Simulation summary

W(110) (clean surface), reaction [C4H3N]H* + MoCl5 → [C4H3N]MoCl4* + HCl at a full inhibitor layer of pyrrole (bound by pyrrole → C4H4N* + ½ H2; 4.7 per nm²), surface cell area 1.48 nm² by rev-vdW-DF2//r2SCAN+rVV10 (remark: not checked against measurements; the separated products may be too high) -> reaction energy (from the separated reactants to the separated products) -0.42 eV
amorphous SiO2 with 4.1 OH per nm², reaction O-H* + AlMe2(OiPr) → O-AlMe(OiPr)* + CH4 (AlMe2(OiPr) = isopropoxodimethylaluminium) at a full inhibitor layer of (dimethylamino)trimethylsilane (bound by SiMe3(NMe2) + H* → SiC3H9* + C2H7N; 2.8 per nm²), less one molecule per cell,, 1.45 nm² cell by rev-vdW-DF2//r2SCAN+rVV10 (remark: not checked against measurements; one patch of a glass that a learned potential made; the slab has a lower form) -> reaction energy (from the separated reactants to the adsorbed products) -1.89 eV